Within DFT (PBEsol), Sc2AsTe [No. 194] (-1% equibiaxial strain in (0001)) is found to have a lowest zone-center optical phonon frequency (negative if imaginary) of 83.17 1/cm. A15 Ti3Pt (4.5 GPa) was studied in DFT (r2SCAN), where its lowest zone-center optical phonon frequency (negative if imaginary) equals 121.0 1/cm. ScAuZnAl [No. 216] was studied in hybrid DFT (HSE06), where its lowest zone-center optical phonon frequency (negative if imaginary) equals 104.1 1/cm. Within HISS, Al4Se3STe2 [No. 5] is found to have a lowest zone-center optical phonon frequency (negative if imaginary) of -178.8 1/cm. HfRuIrAl [No. 216] (constrained to the TiRuIrAl lattice) was studied in hybrid DFT (HSE06), where its lowest zone-center optical phonon frequency (negative if imaginary) equals 214.1 1/cm. Cu2In [No. 15] was studied in hybrid DFT (HSE06), where its lowest zone-center optical phonon frequency (negative if imaginary) equals 49.04 1/cm. LiCuSc2Se4 [No. 121] (+3.6% shear, axes [100] and [001]) was studied in DFT (PBEsol), where its lowest zone-center optical phonon frequency (negative if imaginary) equals 49.86 1/cm, its one-third of the trace of the high-frequency dielectric tensor equals 7.079 and its n_avg (long-wavelength limit, mean over directions) equals 2.661. CsKAg2ZrS4 [P2] (-1.2% biaxial strain in the (010) plane) was studied in DFT (PBEsol), where its lowest zone-center optical phonon frequency (negative if imaginary) equals 30.18 1/cm, its one-third of the trace of the high-frequency dielectric tensor equals 5.011 and its n_avg (long-wavelength limit, mean over directions) equals 2.239. PbMg2S2Se [Cmc21] was studied in DFT (PBEsol), where its lowest zone-center optical phonon frequency (negative if imaginary) equals 45.28 1/cm. Within hybrid DFT (HSE06), YCu4Zn2 [I4/mmm] (+2.25% biaxial strain in the (001) plane, other dimensions held) is found to have a lowest zone-center optical phonon frequency (negative if imaginary) of 87.93 1/cm. aluminum niobate [No. 14] was studied in DFT (r2SCAN), where its lowest zone-center optical phonon frequency (negative if imaginary) equals -73.86 1/cm, its one-third of the trace of the high-frequency dielectric tensor equals 4.883 and its n_avg (long-wavelength limit, mean over directions) equals 2.210. Ge5Si2C [No. 156] was studied in GFN1-xTB (tight binding), where its lowest zone-center optical phonon frequency (negative if imaginary) equals 47.08 1/cm. TaW4 [No. 166] was studied in DFT (PBEsol), where its lowest zone-center optical phonon frequency (negative if imaginary) equals 165.6 1/cm. Within DFT (r2SCAN), Cs3KAu2AsP [No. 6] is found to have a lowest zone-center optical phonon frequency (negative if imaginary) of 33.12 1/cm. Within r2SCAN+rVV10, Pb3SnS4 [No. 38] (+0.8% equibiaxial strain in (001)) is found to have a lowest zone-center optical phonon frequency (negative if imaginary) of -63.77 1/cm. Ti2Pt3 [No. 12] was studied in DFT (r2SCAN), where its lowest zone-center optical phonon frequency (negative if imaginary) equals 93.93 1/cm. MgCdZnS3 [No. 44] was studied in DFT (r2SCAN), where its lowest zone-center optical phonon frequency (negative if imaginary) equals 60.20 1/cm, its mean phonon thermal conductivity κph at a temperature of 300 K equals 10.19 W/(m K) and its directionally averaged lattice thermal conductivity at 300 K without isotope scattering equals 10.56 W/(m K). Within rVV10, TaSe2 [P-6m2] is found to have a lowest zone-center optical phonon frequency (negative if imaginary) of 14.13 1/cm. BaMgCd [P-6m2] (on the lattice of BaMgAg) was studied in DFT (r2SCAN), where its lowest zone-center optical phonon frequency (negative if imaginary) equals 75.52 1/cm. Within DFT (r2SCAN), VIr2Rh [No. 123] is found to have a lowest zone-center optical phonon frequency (negative if imaginary) of 117.4 1/cm. Ir4P4Te3S [No. 146] ((0001)-plane biaxial strain: +3%, cell clamped out of plane) was studied in DFT (r2SCAN), where its lowest zone-center optical phonon frequency (negative if imaginary) equals 93.69 1/cm. Within PBEsol+D3(BJ), BSeF [No. 38] (constrained to the BSF lattice) is found to have a lowest zone-center optical phonon frequency (negative if imaginary) of 91.57 1/cm. Within HSE06+D3, GaSeBr [P21/m] is found to have a lowest zone-center optical phonon frequency (negative if imaginary) of 40.83 1/cm. Within DFT (PBEsol), LiLa2AgO2Se2 [P-4m2] is found to have a lowest zone-center optical phonon frequency (negative if imaginary) of 57.61 1/cm, a one-third of the trace of the high-frequency dielectric tensor of 6.881 and a n_avg (long-wavelength limit, mean over directions) of 2.623. Within DFT (r2SCAN), Ga5PN3Sb [R3m] is found to have a lowest zone-center optical phonon frequency (negative if imaginary) of 31.58 1/cm. Within CHGNet 0.3.0+D3(BJ) (machine-learned potential), Rb4HClBr2 [P2/m] (-2% uniaxial strain along [001]) is found to have a lowest zone-center optical phonon frequency (negative if imaginary) of 29.05 1/cm. Cu4TeSe5 [I4/m] was studied in DFT (PBEsol), where its lowest zone-center optical phonon frequency (negative if imaginary) equals 65.24 1/cm. Within SG4, Ti2InN [No. 194] is found to have a lowest zone-center optical phonon frequency (negative if imaginary) of 67.53 1/cm. Within MACE-MPA-0 (machine-learned potential), Ti3Zn2Ga [No. 65] is found to have a lowest zone-center optical phonon frequency (negative if imaginary) of 126.4 1/cm. V2Ag2C [No. 166] was studied in hybrid DFT (HSE06), where its lowest zone-center optical phonon frequency (negative if imaginary) equals 55.32 1/cm. Al5P4As [I-4m2] (-2.4% uniaxial strain along [100]) was studied in DFT (PBEsol), where its lowest zone-center optical phonon frequency (negative if imaginary) equals 81.26 1/cm, its mean phonon thermal conductivity κph at a temperature of 300 K equals 39.18 W/(m K), its basal-plane (⊥ c) lattice thermal conductivity at T = 300 K equals 45.62 W/(m K) and its directionally averaged lattice thermal conductivity at 300 K without isotope scattering equals 39.18 W/(m K). Within PET-OMAD-S (machine-learned potential), Y3PdZn2 [No. 164] is found to have a lowest zone-center optical phonon frequency (negative if imaginary) of 58.96 1/cm.